DFT results

Crystal & Case & Method & Remark & Reaction energy relative to the bare film per O replaced by 2 Cl, consuming HCl and releasing H2O (negative if favorable) [eV] \\
\hline
a free-standing (011) film of 8 cation layers cut from polar orthorhombic (Pca21) Hf0.5Zr0.5O2 & polar axis c, Hf and Zr in alternate planes, with 1 × (O replaced by 2 Cl) on each face per 37 Å² cell, faces named by its polarization as cut & r2SCAN+rVV10 & not checked against measurements; the film left that phase as it relaxed, and what it became depends on the search; rough, as the bare film leaves this phase & -1.872 \\